Within PBE+D3(BJ), I_i⁰ in trigonal MgI2O6 (No. 143) (27-atom simulation cell) is found to have a largest shift of a host atom of 2.160 Å.
Within r2SCAN, Zr_Nb⁰ in orthorhombic Zr2NbMoN4 (No. 25) (32-atom simulation cell) is found to have a density of states within about 0.4 eV of the Fermi level of 0.370 states/eV per atom.
Within r2SCAN, a neutral Li interstitial in CdP2 (Pna21) (24-atom cell, P-rich) is found to have a defect formation energy of 0.29 eV.
Within PBE, β-trisilicon tetranitride(0001) (d_slab = 7.3 Å) is found to have a mean distance to the nearest neighbour of 1.686 Å, a distance between the film's outermost nuclei of 6.411 Å and a shortest distance between two atoms of 1.612 Å.
Within PBE0@PBE, a sheet of 1T-HfSe2 (P-3m1) (3 layers) is found to have an electron affinity of 4.44 eV.
Within LAK, Br_S (site 1 of 3) in a sheet of Pt4SeS7 (sublattice concentration 1/21) is found to have a largest spin moment on one atom of 0.122 μB.
Within PBE, rhombohedral In5P3As2(11-20) (No. 160) (d_slab = 4.3 Å) is found to have a mean distance to the nearest neighbour of 2.548 Å, a distance between the film's outermost nuclei of 2.876 Å and a shortest distance between two atoms of 2.509 Å.
Within PET-OMAD-S (machine-learned potential), La2YS3 (Immm) is found to have a bulk modulus of 93 GPa.
Within PBEsol, V_Sc⁰ (site 2 of 3) in monoclinic InScN2 (No. 8) (36-atom simulation cell) is found to have a calculated widest gap near the Fermi level of 1.097 eV and a calculated gap between filled and empty levels of 0.157 eV.
Within r2SCAN, rhombohedral sodium ferrite(11-20) (No. 166) (d_slab = 5.7 Å) is found to have a net moment of 1.25 μB/atom.
rhombohedral In2TeSe (No. 160) was studied in PET-OMat-S+D3(BJ) (machine-learned potential), where its energy of formation equals -0.37 eV/atom.
Within LDA, monoclinic SnSi7Ge3C5 (No. 8) is found to have a calculated band gap of 0.00 eV.
Hf substituting for Ti in TiNiSi2 (Pmmm) (1 in 8) was studied in PET-OMAD-S (machine-learned potential), where its substitution energy equals 0.43 eV.
trigonal Sn3SSeTe(11-20) (No. 156) (d_slab = 8.5 Å) was studied in optB86b-vdW, where its electron affinity equals 3.85 eV.
Ga_Ge (site 1 of 2) in trigonal ScGe2SbTe5 (No. 156) (sublattice concentration 1/8) was studied in LDA (remark: doubtful: it includes the strain energy of another functional's geometry), where its substitution energy equals -0.14 eV.
Within PBEsol, Se_Br in hexagonal RbSn2AsBr2 (No. 187) (sublattice concentration 1/8) (remark: doubtful: the moment doesn't fit the electron count, so bands are partly filled on this k-mesh) is found to have a net spin moment of the cell of 0.707 μB and a largest spin moment on one atom of 0.050 μB.